Relaxed structures from a DFT study of the etch step (*CH2)(*O)2SiF + H(g) → (*CH2)(*O)SiHF + *O• (H• breaking the Si-O back bond, from the Si side; CH2 in place of one of the site's O neighbours) on α-cristobalite SiO2(101) with 4.9 single silanols per nm²

They can include metastable forms, forms that only their symmetry keeps from distorting, and reference structures, such as a clean host or a free molecule. Many lattices were held, and may come from another functional. Learned potentials proposed many of the starting structures, and made any amorphous part.

A slab (1 C, 1 F, 18 H, 62 O and 32 Si atoms, net moment 1 μB), relaxed in r2SCAN+rVV10 with the first 40 atoms held:
114
Lattice="12.8567 0 0 -2.0524 12.6918 0 0 0 22.5" pbc="T T F"
H 7.08 2.814 6
H 3.353 5.987 6
H -0.375 9.16 6
H 8.755 12.333 6
H 1.73 0.184 6.474
H 10.859 3.357 6.474
H 7.132 6.53 6.474
H 3.405 9.703 6.474
O 5.86 1.102 7.332
O 2.133 4.275 7.332
O 11.262 7.448 7.332
O 7.535 10.621 7.332
Si 6.589 2.542 7.355
Si 2.862 5.715 7.355
Si -0.866 8.888 7.355
Si 8.264 12.061 7.355
Si 2.254 0.295 7.843
O 9.267 0.518 7.774
Si 11.383 3.467 7.843
O 5.539 3.691 7.774
Si 7.656 6.64 7.843
O 1.812 6.864 7.774
Si 3.929 9.813 7.843
O 10.941 10.037 7.774
O 0 2.816 7.898
O 9.129 5.989 7.898
O 5.402 9.162 7.898
O 1.675 12.335 7.898
Si 5.232 0.017 8.345
O 2.383 1.84 8.29
Si 1.505 3.19 8.345
O 11.512 5.013 8.29
Si 10.634 6.363 8.345
O 7.785 8.186 8.29
Si 6.907 9.536 8.345
O 4.058 11.358 8.29
O 7.806 2.577 8.414
O 4.078 5.75 8.414
O 0.351 8.923 8.414
O 9.481 12.096 8.414
Si 9.103 1.716 8.86
O 10.408 2.671 8.865
Si 5.378 4.891 8.853
O 6.679 5.85 8.864
Si 1.65 8.065 8.853
O 2.954 9.02 8.867
Si 10.778 11.239 8.85
O -0.773 12.191 8.866
O 5.245 0.641 9.831
O 1.561 3.871 9.805
O 10.677 7.034 9.81
O 6.902 10.161 9.835
O 5.206 4.294 10.347
O 10.554 10.673 10.347
O 8.904 1.148 10.365
O 1.45 7.492 10.352
O 0.191 2.167 11.204
O 9.14 5.442 11.195
Si 9.988 6.819 11.244
O 1.699 11.683 11.244
Si 4.553 0.399 11.263
Si 0.911 3.615 11.252
O 5.491 8.514 11.326
Si 6.257 9.939 11.296
O 3.547 1.622 11.581
O -0.146 4.788 11.588
O 9.01 8.054 11.578
O 5.238 11.15 11.63
Si 9.466 1.426 11.871
Si 5.699 4.5 11.879
Si 1.935 7.683 11.886
Si 11.07 10.874 11.868
O 10.951 0.792 12.027
O -0.337 10.193 12.049
O 9.636 3.028 12.108
O 7.182 3.899 12.121
O 3.403 7.056 12.106
O 5.792 6.066 12.247
O -1.599 12.436 12.241
Si 12.492 1.135 12.326
Si 8.723 4.343 12.314
O 2.053 9.249 12.281
O 5.7 0.41 12.404
O 2.072 3.664 12.381
O 11.143 6.777 12.377
Si 4.942 7.432 12.41
O 7.434 10.004 12.406
Si 1.19 10.612 12.355
Si 3.359 2.747 12.735
Si -0.395 5.91 12.733
O 4.669 3.691 12.834
O 0.878 6.904 12.837
Si 8.756 9.139 12.756
Si 4.963 12.241 12.796
O 10.017 10.149 12.86
C 8.408 0.667 13.184
H 9.093 0.127 13.849
H 7.974 1.479 13.783
O -0.174 1.822 13.796
O 8.96 4.979 13.798
O 1.36 11.316 13.816
O 5.068 8.018 13.914
H 0.728 1.785 14.15
O 2.98 2.02 14.144
H 9.877 4.964 14.111
O -0.764 5.178 14.143
F 4.577 11.433 14.117
H 5.952 8.215 14.248
O 8.425 8.39 14.16
H 3.361 1.147 14.303
H -0.393 4.3 14.293
H 8.767 7.498 14.29
H 1.957 10.863 14.429
H 3.023 9.386 15.041

A slab (1 C, 1 F, 18 H, 62 O and 32 Si atoms, net moment 1 μB), relaxed in r2SCAN+rVV10 with the first 40 atoms held:
114
Lattice="12.8567 0 0 -2.0524 12.6918 0 0 0 22.5" pbc="T T F"
H 7.08 2.814 6
H 3.353 5.987 6
H -0.375 9.16 6
H 8.755 12.333 6
H 1.73 0.184 6.474
H 10.859 3.357 6.474
H 7.132 6.53 6.474
H 3.405 9.703 6.474
O 5.86 1.102 7.332
O 2.133 4.275 7.332
O 11.262 7.448 7.332
O 7.535 10.621 7.332
Si 6.589 2.542 7.355
Si 2.862 5.715 7.355
Si -0.866 8.888 7.355
Si 8.264 12.061 7.355
Si 2.254 0.295 7.843
O 9.267 0.518 7.774
Si 11.383 3.467 7.843
O 5.539 3.691 7.774
Si 7.656 6.64 7.843
O 1.812 6.864 7.774
Si 3.929 9.813 7.843
O 10.941 10.037 7.774
O 0 2.816 7.898
O 9.129 5.989 7.898
O 5.402 9.162 7.898
O 1.675 12.335 7.898
Si 5.232 0.017 8.345
O 2.383 1.84 8.29
Si 1.505 3.19 8.345
O 11.512 5.013 8.29
Si 10.634 6.363 8.345
O 7.785 8.186 8.29
Si 6.907 9.536 8.345
O 4.058 11.358 8.29
O 7.806 2.577 8.414
O 4.078 5.75 8.414
O 0.351 8.923 8.414
O 9.481 12.096 8.414
Si 5.38 4.892 8.847
Si 10.777 11.24 8.848
Si 9.096 1.712 8.863
O 10.407 2.665 8.867
O 6.678 5.854 8.865
Si 1.65 8.065 8.86
O 2.957 9.017 8.865
O -0.771 12.188 8.868
O 5.255 0.646 9.825
O 1.568 3.842 9.824
O 10.67 7.022 9.815
O 6.942 10.151 9.84
O 5.213 4.295 10.338
O 10.533 10.685 10.344
O 8.851 1.136 10.36
O 1.461 7.514 10.369
O 0.172 2.129 11.197
O 9.182 5.371 11.197
Si 4.59 0.44 11.273
Si 0.911 3.565 11.267
Si 9.995 6.77 11.251
O 5.487 8.462 11.307
Si 6.273 9.869 11.274
O 1.812 11.69 11.339
O 3.496 1.62 11.519
O -0.136 4.748 11.602
O 8.992 7.986 11.597
O 5.081 10.97 11.573
O 10.93 0.728 11.908
Si 9.432 1.362 11.865
Si 5.712 4.49 11.865
Si 1.929 7.69 11.915
Si 11.082 10.853 11.856
O -0.308 10.202 11.965
O 7.186 3.881 12.113
O 3.398 7.055 12.134
O 9.61 2.953 12.162
Si 12.441 1.092 12.294
Si 8.731 4.295 12.33
O 5.8 6.051 12.256
O -1.616 12.409 12.291
O 5.724 0.656 12.385
O 2.037 3.564 12.436
O 11.153 6.747 12.379
Si 4.94 7.404 12.432
O 2.034 9.242 12.354
O 7.44 9.966 12.387
Si 1.198 10.621 12.399
Si 3.387 2.713 12.714
Si -0.387 5.876 12.74
O 4.661 3.699 12.803
O 0.88 6.873 12.842
Si 8.766 9.101 12.752
O 10.041 10.092 12.841
C 8.523 0.501 13.218
H 6.817 12.152 13.165
Si 6.729 0.39 13.618
O 12.53 1.799 13.769
O 8.963 4.958 13.801
O 5.112 8.023 13.913
O 1.266 11.233 13.898
H 1.08 12.172 14.016
H 9.001 0.898 14.128
O 3.229 1.924 14.14
H 9.877 4.938 14.123
O -0.759 5.145 14.15
H 6.01 8.158 14.243
O 8.416 8.387 14.169
H 0.431 1.556 14.311
H -0.402 4.258 14.282
H 8.782 7.511 14.335
H 4.347 11.823 14.305
F 6.362 1.562 14.661
H 3.998 1.987 14.72

A slab (1 C, 1 F, 18 H, 62 O and 32 Si atoms, net moment 1 μB), relaxed in r2SCAN+rVV10 with the first 40 atoms held:
114
Lattice="12.8567 0 0 -2.0524 12.6918 0 0 0 22.5" pbc="T T F"
H 7.08 2.814 6
H 3.353 5.987 6
H -0.375 9.16 6
H 8.755 12.333 6
H 1.73 0.184 6.474
H 10.859 3.357 6.474
H 7.132 6.53 6.474
H 3.405 9.703 6.474
O 5.86 1.102 7.332
O 2.133 4.275 7.332
O 11.262 7.448 7.332
O 7.535 10.621 7.332
Si 6.589 2.542 7.355
Si 2.862 5.715 7.355
Si -0.866 8.888 7.355
Si 8.264 12.061 7.355
Si 2.254 0.295 7.843
O 9.267 0.518 7.774
Si 11.383 3.467 7.843
O 5.539 3.691 7.774
Si 7.656 6.64 7.843
O 1.812 6.864 7.774
Si 3.929 9.813 7.843
O 10.941 10.037 7.774
O 0 2.816 7.898
O 9.129 5.989 7.898
O 5.402 9.162 7.898
O 1.675 12.335 7.898
Si 5.232 0.017 8.345
O 2.383 1.84 8.29
Si 1.505 3.19 8.345
O 11.512 5.013 8.29
Si 10.634 6.363 8.345
O 7.785 8.186 8.29
Si 6.907 9.536 8.345
O 4.058 11.358 8.29
O 7.806 2.577 8.414
O 4.078 5.75 8.414
O 0.351 8.923 8.414
O 9.481 12.096 8.414
Si 9.103 1.716 8.86
O 10.408 2.671 8.865
Si 5.378 4.89 8.854
O 6.679 5.849 8.864
Si 1.65 8.065 8.853
O 2.954 9.02 8.867
Si 10.778 11.239 8.85
O -0.773 12.191 8.866
O 5.245 0.643 9.83
O 1.56 3.871 9.806
O 10.676 7.033 9.811
O 6.902 10.164 9.834
O 5.205 4.293 10.347
O 10.555 10.672 10.346
O 8.903 1.145 10.364
O 1.452 7.492 10.352
O 0.19 2.168 11.204
O 9.145 5.437 11.201
Si 9.989 6.816 11.247
O 1.7 11.68 11.239
Si 4.552 0.398 11.261
Si 0.911 3.615 11.252
O 5.498 8.506 11.315
Si 6.256 9.935 11.293
O 3.545 1.62 11.58
O -0.146 4.788 11.59
O 9.009 8.051 11.581
O 5.229 11.139 11.63
Si 9.465 1.419 11.871
Si 5.699 4.496 11.879
Si 1.938 7.683 11.887
Si 11.071 10.873 11.867
O 10.952 0.788 12.023
O -0.336 10.192 12.05
O 9.633 3.02 12.112
O 7.182 3.895 12.12
O 3.406 7.057 12.107
O 5.793 6.061 12.25
O -1.597 12.436 12.238
Si 12.492 1.133 12.325
Si 8.723 4.337 12.318
O 2.055 9.25 12.279
O 5.7 0.408 12.401
O 2.072 3.663 12.38
O 11.145 6.779 12.379
Si 4.947 7.43 12.406
O 7.433 10.003 12.403
Si 1.191 10.612 12.352
Si 3.358 2.745 12.734
Si -0.392 5.912 12.734
O 4.669 3.686 12.834
O 0.881 6.904 12.837
Si 8.755 9.139 12.755
Si 4.959 12.234 12.794
O 10.016 10.149 12.858
C 8.41 0.652 13.183
H 9.098 0.102 13.838
H 7.985 1.46 13.793
O -0.176 1.817 13.796
O 8.958 4.97 13.803
O 1.359 11.318 13.814
O 5.081 8.026 13.906
O 2.979 2.017 14.143
H 9.875 4.956 14.117
O -0.762 5.182 14.145
F 4.566 11.431 14.116
H 0.725 1.781 14.15
H 5.967 8.216 14.238
O 8.419 8.396 14.161
H 3.355 1.142 14.3
H -0.384 4.308 14.301
H 8.776 7.512 14.304
H 1.981 10.888 14.416
H 3.022 9.316 15.073

A slab (1 C, 1 F, 18 H, 62 O and 32 Si atoms, net moment 1 μB), relaxed in r2SCAN+rVV10 with the first 40 atoms held:
114
Lattice="12.8567 0 0 -2.0524 12.6918 0 0 0 22.5" pbc="T T F"
H 7.08 2.814 6
H 3.353 5.987 6
H -0.375 9.16 6
H 8.755 12.333 6
H 1.73 0.184 6.474
H 10.859 3.357 6.474
H 7.132 6.53 6.474
H 3.405 9.703 6.474
O 5.86 1.102 7.332
O 2.133 4.275 7.332
O 11.262 7.448 7.332
O 7.535 10.621 7.332
Si 6.589 2.542 7.355
Si 2.862 5.715 7.355
Si -0.866 8.888 7.355
Si 8.264 12.061 7.355
Si 2.254 0.294 7.843
O 9.266 0.518 7.774
Si 11.383 3.467 7.843
O 5.539 3.691 7.774
Si 7.656 6.64 7.843
O 1.812 6.864 7.774
Si 3.929 9.813 7.843
O 10.942 10.037 7.774
O 0 2.816 7.898
O 9.129 5.989 7.898
O 5.402 9.162 7.898
O 1.675 12.335 7.898
Si 5.232 0.017 8.345
O 2.383 1.84 8.29
Si 1.505 3.19 8.345
O 11.512 5.013 8.29
Si 10.634 6.363 8.345
O 7.785 8.186 8.29
Si 6.907 9.536 8.345
O 4.058 11.358 8.29
O 7.806 2.577 8.414
O 4.078 5.75 8.414
O 0.351 8.923 8.414
O 9.48 12.096 8.414
Si 9.099 1.713 8.863
O 10.406 2.668 8.866
Si 5.378 4.89 8.853
O 6.678 5.851 8.866
Si 1.651 8.066 8.855
O 2.958 9.016 8.867
Si 10.782 11.241 8.851
O -0.772 12.195 8.866
O 5.266 0.669 9.817
O 1.551 3.883 9.8
O 10.645 7.011 9.824
O 6.923 10.145 9.842
O 5.192 4.297 10.347
O 8.877 1.131 10.361
O 1.448 7.51 10.36
O 10.598 10.674 10.352
Si 4.557 0.46 11.242
O 0.117 2.212 11.177
Si 0.869 3.642 11.235
O 9.092 5.447 11.254
Si 9.954 6.817 11.264
O 5.53 8.391 11.302
Si 6.245 9.84 11.268
O 1.801 11.695 11.265
O 3.438 1.618 11.468
O -0.166 4.837 11.561
O 8.996 8.076 11.59
O 4.984 10.861 11.572
Si 9.421 1.405 11.873
Si 5.652 4.448 11.893
Si 1.919 7.707 11.9
Si -1.765 10.923 11.876
O 10.919 0.792 12.014
O 9.581 3.003 12.125
O 7.138 3.855 12.136
O 3.378 7.058 12.126
O -0.303 10.291 12.125
O -1.612 12.493 12.22
Si 12.448 1.173 12.306
Si 8.674 4.32 12.349
O 5.736 5.997 12.329
O 2.055 9.267 12.298
O 5.653 0.67 12.395
O 2.016 3.66 12.379
O 11.111 6.792 12.397
Si 4.922 7.382 12.443
O 7.403 10.012 12.382
Si 1.246 10.662 12.389
Si 3.282 2.693 12.677
Si -0.416 5.931 12.732
Si 8.751 9.185 12.748
O 4.606 3.616 12.805
O 0.847 6.935 12.84
O 10.013 10.194 12.841
H 6.554 12.163 13.019
C 8.446 0.545 13.181
Si 6.68 0.75 13.634
O -0.22 1.863 13.775
O 8.901 4.914 13.847
O 1.418 11.376 13.848
O 5.07 8.043 13.907
H 9.01 0.771 14.102
H 3.158 0.975 14.126
H 0.682 1.816 14.129
O 2.914 1.909 14.06
O -0.77 5.176 14.132
H 9.82 4.924 14.151
H 5.96 8.202 14.247
O 8.402 8.486 14.172
H 2.299 11.338 14.245
H -0.39 4.301 14.275
H 6.415 1.966 14.42
H 8.903 7.712 14.444
F 4.21 12.21 14.587

A slab (1 C, 1 F, 18 H, 62 O and 32 Si atoms, net moment 1 μB), relaxed in r2SCAN+rVV10 with the first 40 atoms held:
114
Lattice="12.8567 0 0 -2.0524 12.6918 0 0 0 22.5" pbc="T T F"
H 7.08 2.814 6
H 3.353 5.987 6
H -0.375 9.16 6
H 8.755 12.333 6
H 1.73 0.184 6.474
H 10.859 3.357 6.474
H 7.132 6.53 6.474
H 3.405 9.703 6.474
O 5.86 1.102 7.332
O 2.133 4.275 7.332
O 11.262 7.448 7.332
O 7.535 10.621 7.332
Si 6.589 2.542 7.355
Si 2.862 5.715 7.355
Si -0.866 8.888 7.355
Si 8.264 12.061 7.355
Si 2.254 0.295 7.843
O 9.267 0.518 7.774
Si 11.383 3.467 7.843
O 5.539 3.691 7.774
Si 7.656 6.64 7.843
O 1.812 6.864 7.774
Si 3.929 9.813 7.843
O 10.941 10.037 7.774
O 0 2.816 7.898
O 9.129 5.989 7.898
O 5.402 9.162 7.898
O 1.675 12.335 7.898
Si 5.232 0.017 8.345
O 2.383 1.84 8.29
Si 1.505 3.19 8.345
O 11.512 5.013 8.29
Si 10.634 6.363 8.345
O 7.785 8.186 8.29
Si 6.907 9.536 8.345
O 4.058 11.358 8.29
O 7.806 2.577 8.414
O 4.078 5.75 8.414
O 0.351 8.923 8.414
O 9.481 12.096 8.414
Si 9.104 1.713 8.867
O 10.408 2.671 8.864
Si 5.379 4.892 8.85
O 6.679 5.85 8.865
Si 1.65 8.065 8.852
O 2.953 9.022 8.867
Si 10.778 11.238 8.852
O -0.771 12.191 8.868
O 5.258 0.651 9.833
O 1.534 3.856 9.811
O 10.715 7.01 9.815
O 6.849 10.197 9.824
O 5.201 4.299 10.343
O 1.454 7.489 10.348
O 10.566 10.667 10.349
O 8.918 1.138 10.373
Si 4.453 0.489 11.211
O 0.119 2.182 11.235
Si 0.853 3.624 11.249
O 9.16 5.41 11.183
Si 10.02 6.777 11.243
O 5.554 8.463 11.296
Si 6.305 9.897 11.311
O 1.772 11.703 11.265
O 3.407 1.723 11.396
O -0.183 4.817 11.566
O 9.043 8.012 11.552
Si 9.435 1.416 11.896
Si 5.688 4.483 11.877
Si 1.95 7.695 11.876
Si 11.096 10.874 11.867
O 5.34 11.067 11.906
O -0.291 10.238 12.035
O 10.907 0.766 12.119
O 9.639 3.02 12.114
O 7.174 3.888 12.112
O 3.419 7.067 12.087
O -1.622 12.441 12.232
Si 8.719 4.328 12.309
O 5.781 6.036 12.29
O 2.083 9.263 12.251
O 7.556 9.955 12.331
Si 12.456 1.13 12.363
O 2.01 3.708 12.384
O 11.145 6.771 12.405
Si 4.96 7.424 12.401
Si 1.231 10.627 12.372
O 5.338 0.866 12.544
Si 3.291 2.763 12.666
Si -0.378 5.92 12.742
Si 8.84 9.083 12.744
O 4.629 3.662 12.794
O 0.893 6.917 12.828
O 10.099 10.089 12.869
H 7.398 1.471 13.132
C 8.274 0.816 13.196
Si 5.584 11.79 13.362
O -0.163 1.798 13.831
O 8.941 4.985 13.788
O 1.345 11.291 13.848
O 5.094 8.06 13.885
O 2.906 1.96 14.028
H 8.774 1.059 14.145
H 0.755 1.757 14.146
H 9.849 4.946 14.123
O 8.486 8.337 14.143
F 4.125 11.805 14.057
H 3.375 1.133 14.197
O -0.712 5.18 14.153
H 5.981 8.166 14.249
H 2.246 11.351 14.193
H -0.318 4.315 14.313
H 8.785 7.427 14.259
H 6.368 10.975 14.299

A slab (1 C, 1 F, 18 H, 62 O and 32 Si atoms, net moment 1 μB), relaxed in r2SCAN+rVV10 with the first 40 atoms held:
114
Lattice="12.8567 0 0 -2.0524 12.6918 0 0 0 22.5" pbc="T T F"
H 7.08 2.814 6
H 3.353 5.987 6
H -0.375 9.16 6
H 8.755 12.333 6
H 1.73 0.184 6.474
H 10.859 3.357 6.474
H 7.132 6.53 6.474
H 3.405 9.703 6.474
O 5.86 1.102 7.332
O 2.133 4.275 7.332
O 11.262 7.448 7.332
O 7.535 10.621 7.332
Si 6.589 2.542 7.355
Si 2.862 5.715 7.355
Si -0.866 8.888 7.355
Si 8.264 12.061 7.355
Si 2.254 0.295 7.843
O 9.267 0.518 7.774
Si 11.383 3.467 7.843
O 5.539 3.691 7.774
Si 7.656 6.64 7.843
O 1.812 6.864 7.774
Si 3.929 9.813 7.843
O 10.941 10.037 7.774
O 0 2.816 7.898
O 9.129 5.989 7.898
O 5.402 9.162 7.898
O 1.675 12.335 7.898
Si 5.232 0.017 8.345
O 2.383 1.84 8.29
Si 1.505 3.19 8.345
O 11.512 5.013 8.29
Si 10.634 6.363 8.345
O 7.785 8.186 8.29
Si 6.907 9.536 8.345
O 4.058 11.358 8.29
O 7.806 2.577 8.414
O 4.078 5.75 8.414
O 0.351 8.923 8.414
O 9.481 12.096 8.414
Si 5.378 4.892 8.849
Si 1.649 8.067 8.848
Si 9.103 1.711 8.868
O 10.407 2.67 8.864
O 6.679 5.849 8.867
O 2.955 9.02 8.869
Si 10.78 11.239 8.85
O -0.769 12.192 8.867
O 5.274 0.656 9.83
O 1.553 3.859 9.808
O 10.69 7.002 9.824
O 6.85 10.184 9.829
O 5.18 4.298 10.338
O 1.43 7.501 10.344
O 10.589 10.665 10.347
O 8.924 1.119 10.368
Si 4.498 0.451 11.217
O 0.149 2.162 11.208
Si 0.881 3.603 11.245
O 9.197 5.388 11.235
Si 10.045 6.762 11.281
O 5.606 8.42 11.318
Si 6.351 9.859 11.326
O 1.87 11.642 11.253
O 3.418 1.649 11.432
O -0.157 4.785 11.578
O 9.07 7.986 11.639
Si 9.468 1.384 11.885
Si 5.706 4.434 11.863
Si 1.968 7.658 11.859
Si -1.702 10.874 11.851
O 5.367 11.005 11.946
O 7.19 3.822 12.03
O 3.443 7.016 11.99
O -0.231 10.229 11.996
O 10.944 0.73 12.077
O 9.665 2.984 12.107
O -1.559 12.442 12.217
Si 12.488 1.112 12.337
Si 8.72 4.277 12.315
O 5.802 5.981 12.315
O 2.132 9.215 12.294
O 7.614 9.942 12.322
O 2.044 3.673 12.375
O 11.203 6.75 12.408
Si 4.973 7.359 12.375
Si 1.288 10.594 12.363
O 5.397 0.811 12.546
Si 3.311 2.719 12.675
O 4.663 3.599 12.787
Si -0.338 5.883 12.759
O 0.944 6.873 12.833
Si 8.909 9.106 12.797
O 10.173 10.107 12.869
C 8.331 0.771 13.204
H 7.451 1.424 13.157
Si 5.651 11.746 13.386
O -0.156 1.795 13.803
O 8.809 4.857 13.826
O 1.39 11.28 13.832
O 5.155 7.923 13.89
H 8.848 1.018 14.144
H 0.754 1.753 14.138
O 2.92 1.945 14.052
H 2.294 11.421 14.147
F 4.199 11.734 14.109
H 3.365 1.107 14.229
O -0.633 5.147 14.174
H 9.684 5.061 14.178
H 4.542 8.585 14.219
H -0.36 4.226 14.269
O 8.731 8.49 14.277
H 6.444 10.928 14.315
H 7.975 7.919 14.442
